Computed values

Within optB88-vdW, the (0001) surface plane of Zr₃N₂ [R3̄c] (slab thickness = 7.8 Å) is found to have a calculated bandgap of 0.0 eV. Y₆As₄PBi [C2/m] was studied in HSE06 (remark: doubtful: it includes the strain energy of another functional's geometry), where its enthalpy of formation equals -1.7 eV per atom. Y₅ScAs₃Te₃ [Cm] was studied in PBEsol, where its electronic density of states near the Fermi level (within about 0.4 eV) equals 0.387 states/eV per atom and its mixing enthalpy with respect to R3̄m Sc₂AsTe and R3̄m Y₂AsTe equals 7.971 meV/atom. AgBi₂O₃F [P2₁/m] was studied in r2SCAN, where its hole effective mass (harmonic mean over directions) equals 1.100 m₀. Within HSE06, the (11-20) surface of RaRhF6 [R-3m] (11.4 Å film) is found to have a calculated bandgap of 1.7 eV. A (100)-oriented film of Ni₂AuGa (ca. 9 Å thick, in the ordered crystal's own setting, outermost Ni sites occupied by Pd) was studied in PBEsol, where its average nearest-neighbour interatomic distance equals 2.495 Å, its distance between the outermost atomic planes equals 8.557 Å and its dNN between a substituted site and the rest of the film equals 2.465 Å. Within HSE06, substitutional iodine on the selenium site (next to 1 Sb and 2 Y) in K₂YSbSe₄ [P2/m] (sublattice concentration 1/16) is found to have a calculated HOMO-LUMO gap of 0.000 eV. Within HSE06, the (110) surface plane of CuIn₂Sn₂ [C2/c] (slab thickness = 11.2 Å) (remark: doubtful) is found to have an electronic density of states near the Fermi level (within about 0.2 eV) of 0.327 states/eV per atom. RhNi4 [I4/m] was studied in r2SCAN, where its electronic density of states near the Fermi level (within about 0.2 eV) equals 1.067 states/eV per atom, its spin polarisation near the Fermi level equals -73.42 % and its maximum site-projected spin moment equals 0.845 Bohr magnetons. A (110)-oriented film of NbPt₂ (~10 Å thick) was studied in WC, where its electronic density of states near the Fermi level (within about 0.2 eV) equals 0.622 states/eV per atom. Pt₁₂Pd₃Ga [P4/mmm] was studied in optB88-vdW, where its electronic density of states near the Fermi level (within about 0.4 eV) equals 1.264 states/eV per atom. Mg2Hg4S2TeSe3 [P1] was studied in HSE06, where its compression modulus equals 50 GPa.